According to r2SCAN, ordered YIn0.25Ga0.75 [Pmm2] has an occupation n_4s per Ga atom of 1.1, a Ga 4s-band center vs. E_F (occupied states) of -6.14 eV, an occupation n_4p per Ga atom of 2.5 and a Ga 4p-band center vs. E_F (occupied states) of -1.77 eV.
At the r²SCAN+rVV10 level, C6H9NO6 [Cc] shows an occupation n_2p per N atom of 3.2 and an occupied N 2p band centre relative to the VBM of -6.68 eV.
According to r²SCAN+U, BiNiB3O7 [Aem2] has a m_h* (∥ c) of 5.6 m₀, a hole eff. mass (a direction) of 6.4 m₀ and an effective mass of holes in the b direction of 14 m₀.
According to HSE06, RbLuMnS3 [Cmcm] has a computed E_g (direct) of 3.29 eV.
According to r2SCAN, HfPd5As [P4/mmm] has a plasma frequency of 2.97 eV, a Fermi velocity v_F (rms) of 3.69 ×10⁵ m/s, an electrical resistivity times electron MFP of 22.7 ×10⁻¹⁶ Ω m², a minimum plasma energy ħω_p of 2.97 eV, a maximum Drude plasma frequency of 2.98 eV and a resistivity scaling figure of merit ρλ for the best axis of 20.7 ×10⁻¹⁶ Ω m².
According to r2SCAN, Mg5Zn2Sn [I4/mcm] has an average net Bader charge per Mg atom of 1.44 e, an average net Bader charge per Zn atom of -2.19 e and an average net Bader charge per Sn atom of -2.84 e.
According to r²SCAN+rVV10, Li2CaSnBr6 [R3] has an energy separation between the two highest valence bands of 0.95 eV.
According to r²SCAN+rVV10, Sc2At2Cl [C2/m] has a volumetric mass density of 5.52 g cm⁻³ and a formation enthalpy with spin-orbit coupling of -1.224 eV atom⁻¹.
At the r2SCAN level, NaYb(BH4)4 [C2/c] shows a net magnetization of 0.05 μ_B/atom.
According to r2SCAN, Cr2SiB2 [Cmmm] has a V_zz at the B nucleus of 0.53 ×10²¹ V/m², a (V_xx − V_yy)/V_zz at the B site of 0.11, a B quadrupolar coupling magnitude of 0.516 MHz and a highest B NQR frequency of 0.258 MHz.
According to r²SCAN+rVV10, Cs2CaCuBr5 [Cmc2_1] has a cell volume per atom of 34.7 Å³ per atom.
At the HSE06 level, Ra4LaIr3O12 [C2/m] shows a computed E_g (direct) of 1.31 eV.